Simulation summary

Compound  Symmetry  System  Functional  Calculated band gap [eV]
monoclinic Y3Sc2AlN6  No. 12  -  LDA  0.15
monoclinic Mg6S2Te3Se  No. 8  -  PBEsol  1.52
rhombohedral Cd2Ni3Si  No. 166  -  LDA (VWN)+SOC  0.00
rhombohedral Sn5Ge2Si3  No. 160  pressurized to 3 GPa  AM05  0.00
AgAl3As2Se2  P-4m2  -  r²SCAN  1.65
monoclinic Cs3RbO4  No. 5  -  PBEsol  1.96
monoclinic AuBS2  No. 4  in the unit cell of AgBS2  LDA  0.72
NiAs-type SnCu  No. 194  biaxial ε∥ = -1%, (0001) plane  HSE06  0.00
W3Mn  Fm-3m  -  r²SCAN  0.00
rhombohedral CdGa4P4S  No. 160  -  r2SCAN+D3(BJ)-ATM  1.91
monoclinic Na2SnZrS4  No. 10  in the unit cell of Na2SnZrSe4  HSE06  0.95
LiLuTe2  P-3m1  -  DD-RSH-CAM  1.87